Computed values

Pb3La4 (#148)
functional: GGA-PBEsol
theoretical density: 8.476 g cm⁻³
average nearest-neighbour interatomic distance: 3.263 Å
lattice constant a: 13.90 Å
cell length c: 8.275 Å
mean distance between the lead site and the 10 closest atoms: 3.539 Å

Re2Cr5 (#139)
functional: r²SCAN
theoretical density: 12.23 g cm⁻³
average nearest-neighbour interatomic distance: 2.475 Å
lattice constant a: 2.864 Å
cell length c: 20.92 Å
mean distance between the rhenium site and the 13 closest atoms: 2.731 Å

cubic HfO2
functional: GGA-PBEsol
theoretical density: 11.05 g cm⁻³
average nearest-neighbour interatomic distance: 2.174 Å
lattice constant a: 5.020 Å
mean distance between the hafnium site and the 8 closest atoms: 2.174 Å
experiment: density 10.3 g/cm³ (fluorite, high-temperature phase), a = 5.1 Å (CaF2 type (C1))

C18H8N4S2 (#12), at 1 GPa
functional: r2SCAN+D3(BJ)
theoretical density: 1.800 g cm⁻³
average nearest-neighbour interatomic distance: 1.243 Å
average distance from the S site to its first coordination shell: 1.662 Å